Calculated properties

harmonic transition-state theory on r²SCAN+rVV10//rev-vdW-DF2 run on SiCl₄(ads) → SiCl₃(ads) + Cl(ads) on MoSi₂(112) (tetragonal, Si termination, F precoverage 14.5 nm⁻²), slab cell with a surface area of 1.24 nm² (remark: the same calculation in rev-vdW-DF2 missed its lab check on clean surfaces' barriers; the surface itself rearranges; the layer has a lower arrangement that the search missed; the saddle has no imaginary mode on a rigid slab; may include a further rebuilding of the surface; the saddle is mainly another motion than the bond's breaking; may be too fast, as any rise to the separated fragments isn't counted) finished: log10 of the forward rate constant in s⁻¹ (200 °C) = -24.9, log10 of the forward rate constant in s⁻¹ (300 °C) = -18.6, log10 of the forward rate constant in s⁻¹ (400 °C) = -14.1
r2SCAN run on added nitrogen atom in amorphous W₄N, single supercell, most stable site, W neighbour distances 2.03, 2.03, 2.04, 2.23, 2.31 Å, ZPE-uncorrected (remark: not checked against measurements; the glass itself settled at a site, which makes this unsure; a learned potential made the glass) finished: solution energy at the most stable site (per atom, from N2 gas) = -1.11 eV